First-principles data

[PBEsol] Zr8Ta3SbO26 in Pnc2, no. 30: magnetic moment = 0.0 μB per atom
[HSE06] Ca2Y2Sc2ZrTiO12 in Pc, no. 7: theoretical band gap with spin-orbit coupling = 5.02 eV
[r²SCAN] Al2Si7C7N2 in Cmc2_1, no. 36: shear modulus = 182 GPa, Young's modulus = 430 GPa
[HSE06] LaZnSbO in P4/nmm, no. 129, temperature: 300: lattice thermal conductivity in its best direction at 300 K by the Boltzmann equation in HSE06 = 4.47 W/(m K), mean lattice thermal conductivity with one isotope of each element at 300 K by the Boltzmann equation in HSE06 = 3.60 W/(m K), share of the heat-carrying phonons' scattering that is by four-phonon collisions at 300 K by the Boltzmann equation in HSE06 = 10.0 %, free path beyond which half of the heat is carried at 300 K by the Boltzmann equation in HSE06 = 13.9 nm, lattice thermal conductivity along a at 300 K by the Boltzmann equation in HSE06 = 4.47 W/(m K), lattice thermal conductivity along b at 300 K by the Boltzmann equation in HSE06 = 4.47 W/(m K)
[r2SCAN, from the optical spectrum] CaLaC4 in P4/mmm: plasma energy of the free electrons = 4.42 eV
[r²SCAN] MgBeS2 in I-42d: density = 2.23 g/cm³, energy above competing phases = 63 meV/atom, cohesive energy = 4.24 eV/atom
[AMSET without the carriers' screening of phonons (r2SCAN's bands fitted to HSE06's, with spin-orbit coupling)] PbTe in P63/mmc, temperature: 300, bands: hse06, carriers: holes, doping: 19: Seebeck coefficient with 10¹⁹ holes per cm³ at 300 K by AMSET = 40 μV/K, peak power factor with holes at 300 K by AMSET = 2.2 μW/(cm K²), peak power factor with holes at 300 K by AMSET along the best axis = 3.9 μW/(cm K²), ratio of the best axis's peak power factor with holes at 300 K by AMSET to the worst axis's at that doping = 7.4, peak figure of merit with holes at 300 K for an assumed lattice = 0.06
[r2SCAN+rVV10] WMo2Sb4AsTe2 in I4/mmm, no. 139, (100)-oriented surface (remark: may be polar): surface energy = 1.3 J/m²
[r²SCAN] YTiWO5N in Pna21, (310) surface: ionization energy = 6.4 eV
[r²SCAN] Ti3Mo4C7 in R-3m, no. 166, (01-18)-oriented surface: work function = 4.0 eV
[r²SCAN] Na2HfF6 in P-3m1, no. 164, (11-21)-oriented surface: surface energy = 0.1 J/m²
[r2SCAN+rVV10] Ba2BiF2 in I4/mmm, no. 139: volume = 28 Å³ per atom